Simulation summary

monoclinic V8Ni3Pd (C2/m); PBEsol; DOS near EF (about ±0.4 eV): 1.044 states/eV per atom; Voigt–Reuss–Hill shear modulus: 70.16 GPa; Young's modulus E in the Hill approximation: 189.8 GPa; maximum zone-centre vibrational frequency of the computational cell: 322.6 cm-1; mixing energy relative to V2Pd and V2Ni in the Fmmm structure: 7.077 meV/atom; ν (Hill average): 0.352
monoclinic WTlOI4 (C2/m); HSE06; DOS near EF (about ±0.4 eV): 0.324 states/eV per atom
hexagonal FeNiSb (P-62m); PBEsol (remark: not the ground state); DOS near EF (about ±0.4 eV): 0.911 states/eV per atom; spin polarization P close to the Fermi level: -52.90 %; Voigt–Reuss–Hill shear modulus: 30.09 GPa; Young's modulus E in the Hill approximation: 84.27 GPa; elastic tensor component C11: 192.9 GPa; elastic tensor component C12: 131.9 GPa
YScGe2 (Pm); PBEsol; DOS near EF (about ±0.4 eV): 0.526 states/eV per atom; maximum zone-centre vibrational frequency of the computational cell: 241.6 cm-1; mixing energy relative to ScGe and YGe in the Cmcm structure: 28.27 meV/atom
monoclinic BaNbP2O8 (C2/m), +0.75% uniaxial deformation along [100]; OFR2 (remark: doubtful: a missing or small moment may come from starting with too little spin, or none); DOS near EF (about ±0.4 eV): 0.489 states/eV per atom
Co4GaSn3 (Pmmm); AM05; DOS near EF (about ±0.4 eV): 0.690 states/eV per atom; spin polarization P close to the Fermi level: -33.65 %; largest local spin magnetic moment μ_spin: 0.719 μ_B
cubic Mg4Au4GaHg3 (P-43m); TM (remark: doubtful); DOS near EF (about ±0.4 eV): 0.424 states/eV per atom
monoclinic AgTlSe2 (C2/m); LDA; DOS near EF (about ±0.4 eV): 0.544 states/eV per atom
monoclinic MnSnNi10 (C2/m); r2SCAN; DOS near EF (about ±0.4 eV): 0.858 states/eV per atom; spin polarization P close to the Fermi level: -52.64 %; largest local spin magnetic moment μ_spin: 3.723 μ_B
monoclinic PbTiAlSnO6 (Pm); HSE06; DOS near EF (about ±0.4 eV): 0.149 states/eV per atom
orthorhombic Y2Zr2PbSb (Imma); vdW-DF-C09; DOS near EF (about ±0.4 eV): 0.836 states/eV per atom
tetragonal Hf3Nb5Ru4 (I4/mmm), -2% uniaxial deformation along [001]; LDA; DOS near EF (about ±0.4 eV): 0.850 states/eV per atom